First-principles data

Crystal & Case & Functional & Remark & Core-level Ge 3d5/2 binding energy (from the vacuum level of the adsorbate-free surface, calibrated to one measured line) [eV] & Core-level Ge 3d5/2 binding-energy shift (relative to the substrate's own line) [eV] \\
\hline
bare Ge(100) p(2×2) surface with tilted dimers & surface Ge atom (bonded to 3 Ge, and to Si of the adsorbate; 0.5 Å below the adsorbate-free surface's top heavy atom) beside the adsorbed product of the step SiH(NMe2)3 → SiH(NMe2)2* + NMe2*, coverage 0.78 × 10¹⁴ cm⁻² & PBEsol ΔSCF on r2SCAN+rVV10 geometries & its lab check passed, but had no case like this; a 3p hole stands in for the 3d one; the product may have lower forms & 33.90 & 0.08 \\